individual NH<sub>3</sub> molecule on an unsupported graphene monolayer containing a single-ring six-vacancy cluster with 6 N_C substitutions on its rim, TS geometry for crossing the membrane by r2SCAN+rVV10 → 7th highest normal-mode frequency of the guest in the harmonic, frozen-sheet approximation 604 1/cm, 8th highest normal-mode frequency of the guest in the harmonic, frozen-sheet approximation 419 1/cm, 9th highest normal-mode frequency of the guest in the harmonic, frozen-sheet approximation 291 1/cm, 10th highest normal-mode frequency of the guest in the harmonic, frozen-sheet approximation 283 1/cm, 11th highest normal-mode frequency of the guest in the harmonic, frozen-sheet approximation 271 1/cm, imaginary frequency ν<sub>i</sub> of the reaction-coordinate mode (fixed membrane) 171 1/cm